Simulation summary

Task: estimate the ωB97M-V//r2SCAN+rVV10 result for the reaction O-H* + AlMe3 → O-AlMe2* + CH4 (first ligand exchange) on OH-covered a-Ta2O5 with 4.7 OH nm⁻² (1.27 nm² cell) (remark: not checked against measurements; one patch of a glass that a learned potential made).
Answer: ΔE_ads before reaction (negative if bound) -1.74 eV, reaction energy with both reactants and products at infinite separation -2.88 eV, ΔE_rxn from the separated reactants to the separated products, at the most favourable site found -3.28 eV, E_rxn with the gaseous product still adsorbed, relative to the separated reactants -3.06 eV and energy of desorption of the gaseous product 0.18 eV

Task: estimate the rev-vdW-DF2//r2SCAN+rVV10 result for the etch step (*N)2(*NH)GeF + H2O(g) → (*N)2GeF(OH)···*NH2 (H2O adding across the Ge-N back bond (to *NH); Ge in place of the reacting Si atom) on β-Si3N4(0001) with a mixed termination of 6.0 NH2 nm⁻² and 6.0 NH nm⁻² (1.50 nm² cell) (remark: not checked against measurements).
Answer: energy of adsorption before reaction (negative = favourable) -0.45 eV and ΔE_rxn from isolated reactants to product 0.20 eV

Task: estimate the HSE06-D3(BJ)//r2SCAN+rVV10 with a ωB97M-V cluster correction result for the etch step (*Si)2(*SiCl)Si• + CH3Cl(g) → (*Si)2(*SiCl)SiCl + CH3(g) (the dangling bond taking Cl from CH3Cl) on (2×1) Si(100) with Cl on every dimer atom, one each (1.18 nm² cell) (remark: not checked against measurements).
Answer: adsorption energy of the reactant in the initial state, negative when bound -0.29 eV, energy of the separated products relative to the separated reactants -0.51 eV, energy change from the separated reactants to the products as adsorbed, desorption not included -0.62 eV and ΔE_des of the gaseous product 0.11 eV

Q: What does rev-vdW-DF2//r2SCAN+rVV10 give for the reaction GeH4(g) + Cl* → GeH3* + HCl(g) (exchange with a surface group; the two bonds swap partners) at a surface Ge atom on Ge(110) surface with Cl termination (1.36 nm² cell) (remark: not checked against measurements; includes the strain of a crowded layer)?
A: The ΔE_ads before reaction (negative if bound) is -0.27 eV and the reaction energy with both reactants and products at infinite separation is -0.15 eV.